Calculated properties

At the HSE06+D3(BJ) level, an O-Hf2 dangling bond near the amorphous-HfO₂/monolayer-MoS₂ heterointerface (a-HfO₂ side of interface 1, d = 1.2 Å) (remark: one site in one model; a metastable level; the glass itself may hold the carrier; this method missed its lab check) shows a trap level E_t(+1/0) measured from E_V of the MoS₂ monolayer of 0.52 eV, a transition level below conduction band of monolayer MoS2 (+1/0) of 1.60 eV, a +1/0 trap level above the valence band edge of amorphous HfO₂ of 1.34 eV, a depth of the (+1/0) defect level below the conduction band edge of amorphous HfO₂ of 4.21 eV, a trap level E_t(0/-1) measured from E_V of the MoS₂ monolayer of 0.06 eV and a transition level below conduction band of monolayer MoS2 (0/-1) of 2.06 eV. According to HISS, an S vacancy with added 2 F near the interface of amorphous SiO2 on monolayer MoS2 (1.5 Å from interface 1, on the MoS₂ monolayer side) (remark: one site in one model; a nearby site is lower; a lower state of another sort isn't counted; the defect moves or rebonds away from this site; includes a wider rearrangement of the stack; the same calculation in HSE06 missed its lab check) has a trap level E_t(0/-1) measured from E_V of the MoS₂ monolayer of 0.69 eV. At the TASK level, an O dangling bond (backed by one Al) near the interface of amorphous Al2O3 on monolayer MoS2 (0.3 Å into the amorphous Al2O3 from interface 2) (remark: one site in one model; a nearby site is lower; a lower state of another sort isn't counted; includes a wider rearrangement of the stack; not converged with the cell's size; the same calculation in HSE06 missed its lab check) shows a trap level E_t(+1/-1) measured from E_V of the MoS₂ monolayer of 1.44 eV. At the HISS level, a Mo vacancy near the interface of h-BN on monolayer MoS2 (3.1 Å into the monolayer MoS2 from interface 2, at a site bonded to 6 S) (remark: one site in one model; one charge is only metastable; the carrier is trapped on other atoms nearby; not converged with the cell's size; the same calculation in HSE06 missed its lab check) shows a trap level E_t(-2/-3) measured from E_V of the MoS₂ monolayer of 2.53 eV.